Simulation summary

r2SCAN meta-GGA run on HfZrO4 [Pc], La on Zr's site next to a vacancy of O, on the O site with 1 Hf + 2 Zr neighbours at a mean 2.11 Å, net spin 0 μB at charge +1 and 1 μB at charge 0 (remark: such energies were too low in their lab check) finished: vertical emission energy if radiative (electron capture at charge +1) = 0.26 eV, vertical photoionization energy (electron release from charge 0) = 2.36 eV